## Al2 Hf6 Pt1 in P-62m, no. 189, uniaxial [1-100] strain of +1.6%, laterally clamped
r2SCAN meta-GGA results
mean distance to the nearest neighbour: 2.835 Å
shortest distance from Al to its first shell of neighbours: 2.941 Å
longest distance from Al to its first shell of neighbours: 2.971 Å